{"formula": "HgCd2SeS2", "sg": "Cmc21", "xc": "r2SCAN+rVV10", "rms displacement at 298 K (Hg, a) [Å]": 0.169, "rms displacement at 298 K (Hg, b) [Å]": 0.191, "rms displacement at 298 K (Hg, c) [Å]": 0.196, "rms displacement at 298 K (Cd, a) [Å]": 0.149, "rms displacement at 298 K (Cd, b) [Å]": 0.143, "rms displacement at 298 K (Cd, c) [Å]": 0.146}
{"formula": "NiInGaF6", "sg": "P312, no. 149", "xc": "r2SCAN+U", "rms displacement at 298 K (Ni, c) [Å]": 0.135, "rms displacement at 298 K (Ni, perpendicular to c) [Å]": 0.100, "rms displacement at 298 K (In, c) [Å]": 0.179, "rms displacement at 298 K (In, perpendicular to c) [Å]": 0.175, "rms displacement at 298 K (Ga, c) [Å]": 0.131, "rms displacement at 298 K (Ga, perpendicular to c) [Å]": 0.099}